{"compound": "gaseous GeFBr⁻", "system": "doublet, anion of: bromofluorogermylene", "method": "ωB97X-D3(BJ)", "internuclear separation R(Ge–F) [Å]": 1.827, "internuclear separation R(Ge–Br) [Å]": 2.502, "θ_Br-Ge-F [°]": 97}